Q: What does r2SCAN on r2SCAN+rVV10 geometries give for a vacuum-separated ZrO2 (011) slab containing 8 cation layers and constructed from the monoclinic structure (space group P21/c) (with 3 × (O replaced by NH) on each face per 38 Å² cell) (remark: not checked against measurements)?
A: The surface energy γ (mean of both faces, relative to the crystal and free NH3 and H2O at 0 K) is 2.87 J m⁻², the energy measured from bulk monoclinic (P21/c) and reservoirs of free NH3 and H2O at 0 K is 850.6 meV per cation and the energy of reaction of the bare film with NH3 to release H2O, per O replaced by NH (exothermic if negative) is 1.014 eV.

Q: What does r2SCAN+rVV10 give for a free-standing (112) slab of tetragonal (P42/nmc) Hf0.5Zr0.5O2 with 8 cation layers (indexed on a 3.6 × 3.6 × 5.2 Å cell, Hf and Zr in alternate planes, with 3 × (O replaced by NH) on each face per 37 Å² cell) (remark: not checked against measurements)?
A: The surface energy γ (mean of both faces, relative to the crystal and free NH3 and H2O at 0 K) is 3.09 J m⁻², the energy measured from bulk monoclinic (P21/c) and reservoirs of free NH3 and H2O at 0 K is 979.5 meV per cation and the energy of the parent bulk crystal relative to the bulk monoclinic (P21/c) phase is 94.9 meV per cation.

Task: estimate the PBEsol on r2SCAN+rVV10 geometries result for an isolated TiO2(112) slab of 6 cation layers cleaved from bulk anatase (I41/amd) (at -2% biaxial strain, bare) (remark: not checked against measurements).
Answer: surface energy γ (mean of both faces, relative to the equally strained crystal) 0.94 J m⁻² and absolute electrostatic potential energy difference between the vacuum regions on either side of the slab 0.00 eV

Task: estimate the PBEsol on r2SCAN+rVV10 geometries result for a slab model of the orthorhombic Pca21 HfO2 (111) surface (free-standing, 5 cation layers) (polar axis c, with 1 H2O taken up on each face and 1 × (H⁺ taken off on the positive face and H⁺ added on the negative face) per 45 Å² cell) (remark: not checked against measurements).
Answer: surface energy γ (mean of both faces, relative to the crystal and free H2O at 0 K) 0.76 J m⁻², ΔE vs. bulk m-phase (P21/c) and free H2O at 0 K 271.9 meV per cation, energy of the parent bulk crystal relative to the bulk monoclinic (P21/c) phase 60.0 meV per cation and total adsorption energy E_ads of H2O per cell, referenced to the clean film (negative = exothermic) -3.736 eV

Task: estimate the LDA on r2SCAN+rVV10 geometries result for a freestanding (001)-oriented film of θ-phase Al2O3 (C2/m, 6 cation layers thick) (indexed on a 11.8 × 2.9 × 5.6 Å cell, 2×1 cell, with 2 × (O replaced by NH) on each face per 34 Å² cell) (remark: not checked against measurements).
Answer: surface energy γ (mean of both faces, relative to the crystal and free NH3 and H2O at 0 K) 2.68 J m⁻², energy relative to the bulk α (corundum, R-3c) phase and free NH3 and H2O at 0 K 604.1 meV per cation, energy of the crystal that it was cut from relative to the bulk α (corundum, R-3c) phase 127.8 meV per cation and energy of reaction of the bare film with NH3 to release H2O, per O replaced by NH (exothermic if negative) 0.042 eV